Simulation summary

Mo3N2 (space group R-3c) / rev-vdW-DF2 / mass density 9.25 g/cm^3 / energy above the lowest-energy combination of other phases 76 meV/atom / DOS at E_F 0.62 per eV per atom